polar dissociation of an isolated SnH3(NH2) molecule to SnH2(NH2)⁺ and H⁻ by electron impact | B2GP-PLYP-D3(BJ)//ωB97X-D3(BJ) (remark: not checked against measurements) | thermochemical threshold energy at 0 K 9.37 eV